Calculated properties

Formula & System & Theory & Remark & Result \\
\hline
Hf substituting for Nb at a (11-20)-oriented 180° domain wall in R3c LiNbO3 & Y domain wall, defect in charge state -1 at fractional (0.5, 0.5, 0.5) of the non-polar rhombohedral parent cell, 82 Å² of wall area per defect & LDA on r2SCAN+rVV10 geometries & not checked against measurements; uncorrected for its images' field, which can attract the wall & barrier to the wall stepping through the defect in the more favourable direction 0.127 eV; energy barrier for the domain wall to step through the defect in the harder direction 0.128 eV; largest overall uphill energy for the domain wall to get past the defect, easier of the two directions 0.229 eV; overall barrier to wall passage through the defect, higher-barrier direction 0.233 eV \\
Nb-for-Ti substitution at the (100) 180° domain wall of tetragonal PbTiO3 & a, b lattice-matched to SrTiO3, defect charge +1 e, position (0.5, 0.5, 0.5) in fractions of the non-polar parent unit cell, 1 defect/65 Å² of domain wall, wall constrained to stay flat while moving & r2SCAN+rVV10 & not checked against measurements; uncorrected for its images' field, which can attract the wall & barrier to the wall stepping through the defect in the more favourable direction 0.308 eV; energy barrier for the domain wall to step through the defect in the harder direction 0.308 eV; largest overall uphill energy for the domain wall to get past the defect, easier of the two directions 0.346 eV; overall barrier to wall passage through the defect, higher-barrier direction 0.346 eV \\
Zr in place of Hf at the 180° domain wall on (100) in polar orthorhombic (Pca21) HfO2 & with the tetragonal pattern reversed and the polar layers in register, charge 0, defect at (0, 0, 0) of the non-polar parent's cell, one defect per 51 Å² of wall, wall moving with oxygen crossing the cation plane & LDA on r2SCAN+rVV10 geometries & not checked against measurements & barrier to the wall stepping through the defect in the more favourable direction 0.111 eV; energy barrier for the domain wall to step through the defect in the harder direction 0.128 eV; largest overall uphill energy for the domain wall to get past the defect, easier of the two directions 0.153 eV; overall barrier to wall passage through the defect, higher-barrier direction 0.157 eV; clean-wall barrier for an equal wall area 0.124 eV \\
a proton bound to O at the 180° domain wall on (100) in polar orthorhombic (Pca21) HfO2 & with the tetragonal pattern reversed and the polar layers in register, charge +1, defect at (0.25, 0.75, 0.25) of the non-polar parent's cell, 3-fold O site, one defect per 51 Å² of wall, wall moving with oxygen crossing the cation plane & r2SCAN on r2SCAN+rVV10 geometries & not checked against measurements; uncorrected for its images' field, which can attract the wall & barrier to the wall stepping through the defect in the more favourable direction 0.003 eV; energy barrier for the domain wall to step through the defect in the harder direction 0.219 eV; largest overall uphill energy for the domain wall to get past the defect, easier of the two directions 0.456 eV; overall barrier to wall passage through the defect, higher-barrier direction 0.462 eV \\